DFT results

At the PBEsol on HSE06 geometries level, the Hᵢ-N_O complex in monoclinic ZrO₂ (No. 14) (charge -1, spin 1/2, on the O site with 3 Zr at a mean 2.09 Å, about C1 symmetry, nucleus: Zr with 7 O at 2.05 to 2.30 Å, 5.77 Å from the atom with the most spin) (remark: hardly checked against measurements for such a metal; this charge is never the stable one; much of the isotropic part may be the PAW potential's error; the isotropic part is numerically unsure by about 3 MHz; the orbital term is left out, and may be large; the isotropic part lacks core polarization) shows a ⁹¹Zr Fermi contact term A_iso of -5.88 MHz.